First-principles data

| Formula | Case | Theory | Remark | Net Ru growth per cycle (100 °C) [atoms/nm²] |
|---|---|---|---|---|
| Ru deposition on an Ru(0001) substrate by thermal ALD with sequential exposures to RuH2(PF3)4 and then N2O | doses: 10 Pa for 2 s then 100 Pa for 10 s, with 5 s purges | a mean-field microkinetic model on optB88-vdW//rev-vdW-DF2 (worse than guessing on published processes) | this model missed its lab check; unlimited, CVD-like growth from an endless supply of gas | 0.54 |